Calculated properties

the reaction Ni(acac)2(g) + 8 O2(g) → Ni(s) + 10 CO2(g) + 7 H2(g), acac: acetylacetonate
functional: RPBE//rev-vdW-DF2
remark: this method missed its lab check, putting depositions too far uphill
electronic reaction energy: -30.44 eV
reaction free energy with each gas at 1 bar (200 °C): -36.13 eV
reaction free energy with each gas at 1 bar (300 °C): -37.08 eV
reaction free energy with each gas at 1 bar (400 °C): -38.04 eV

gaseous MnCp(CO)(N2), name: carbonyl(cyclopentadienyl)(dinitrogen)manganese
functional: binary-encounter-Bethe (BEB) theory on Hartree-Fock orbitals with an ωB97M-V threshold
remark: not checked against measurements; a ground state's spin is unsure
peak total electron-impact ionization cross section: 18.4 Å²
electron energy at the peak of the ionization cross section: 86 eV

beta-Ga2O3 in C2/m, Be on Ga's site next to F on O's site, charge +1, spin 1/2, on the Ga site with 4 O at a mean 1.84 Å and the O site with 3 Ga at a mean 1.91 Å, about C1 symmetry, nucleus: O with 3 Ga at 1.87 to 1.99 Å, 2.43 Å from the atom with the most spin
functional: HSE06 hybrid DFT
net p spin on the atom (in its PAW sphere): 0.181 electrons

additional N atom in a-TaC, results from individual cells averaged
functional: r2SCAN meta-GGA
remark: not checked against measurements; the glass itself settled at a site, which makes this unsure; a cell of the glass isn't fully settled; a most stable site has a host atom moved to another place, and a lower one may have been missed; a site's energy may be too low, if the glass itself settled; a learned potential made the glass
zero-point correction to the solution energy at the most stable site (from N2 gas): 0.02 eV

cubic CdTe, interstitial platinum
functional: DD-RSH-CAM
remark: a lower state may be missing; this method missed its lab check on levels
zero phonon line (electron capture at charge +1): 1.43 eV
relaxation energy (electron capture at charge +1): 0.22 eV
mean phonon energy (electron capture at charge +1): 16 meV
lower bound on the Huang Rhys factor (electron capture at charge +1): 14.2
classical barrier to nonradiative capture (electron capture at charge +1): 1.66 eV
emission peak if radiative (electron capture at charge +1): 1.21 eV

Cu2O in Pn-3m, N on O's site next to N on O's site, in its lowest form at each charge
functional: DD-r2SCAN
remark: the spin is unsure; the supercell may bias an open shell's anisotropy; not checked against measurements
slope of the formation energy with tensile biaxial strain in the (001) plane (charge +1, Fermi level at the valence band top, minimum over orientations): -42 meV/%
slope of the formation energy with tensile biaxial strain in the (001) plane (charge +1, Fermi level at the valence band top, maximum over orientations): 58 meV/%
slope of the formation energy with tensile strain under uniaxial stress along [110] (charge +1, Fermi level at the valence band top, minimum over orientations): -12 meV/%
slope of the formation energy with tensile strain under uniaxial stress along [110] (charge +1, Fermi level at the valence band top, maximum over orientations): 16 meV/%

bare rutile SnO2(110), surface Sn atom (bonded to 5 O, and to F of the adsorbate; 1.4 Å below the adsorbate-free surface's top heavy atom) beside reacted MoF6 (split into F5Mo (on O and Sn) and F (on Sn)), coverage 0.78 per nm²
functional: r2SCAN on r2SCAN+rVV10 geometries
remark: other products may be lower
Bader charge of Sn (ground state): 2.60 e
Bader charge of Sn (with the core hole, counting its charge): 2.92 e

diamond cubic Si in Fd-3m, carbon–germanium defect pair (C_i–Ge_Si), N↑ − N↓ equivalent to 0 μB at q = 0 and 1 μB at q = -1
functional: r2SCAN meta-GGA
remark: such values missed their lab check
relaxation energy (charge 0, from the geometry of charge -1): 0.15 eV
Huang Rhys factor (charge 0, from the geometry of charge -1): 7.5
effective phonon energy (charge 0, along the 0/-1 configuration coordinate): 21 meV
relaxation energy (charge -1, from the geometry of charge 0): 0.06 eV
Huang Rhys factor (charge -1, from the geometry of charge 0): 3.0
effective phonon energy (charge -1, along the 0/-1 configuration coordinate): 19 meV